Calculated properties

formula  space group  system  method  remark  result
Ti2TaGe2  P4/mbm  -  PBEsol  -  ΔH_f -0.68 eV atom⁻¹
Sc2Ni12P7  P-6  neutral missing phosphorus atom (3-fold site), 42-site supercell  r2SCAN+rVV10  -  density of states within about 0.4 eV of the Fermi energy 0.535 states/eV per atom
WPt5Cu4  P4/mmm  (101) surface, 10.9 Å film  BEEF-vdW  -  work function Φ 5.20 eV
Ti4MnIr  -  slab model of the (110) surface, roughly 8 Å in thickness, outermost Ir sites occupied by Pt  HISS  -  computed band gap 0.00 eV
Co2Pt2Ni3  C2/m  neutral carbon interstitial defect, 28-atom cell, chemical potentials of the pure elements  PBEsol  -  E_f 1.19 eV
Mn2Fe9Pt  P2/m  Cu substituting for Mn, 1 in 6  PBEsol  -  density of states within about 0.4 eV of the Fermi energy 1.108 states/eV per atom; spin polarization around the Fermi energy 14.04 %; total spin magnetic moment of the cell 68.09 μB; maximum local spin moment 2.469 μB
Ca2AgC  Cmcm  -  vdW-DF3-opt2  doubtful: it includes the strain energy of another functional's geometry  ΔH_f 0.14 eV atom⁻¹
(11-20)-oriented Ba3Au surface  R-3m  6.9 Å slab  LDA  -  work function Φ 1.49 eV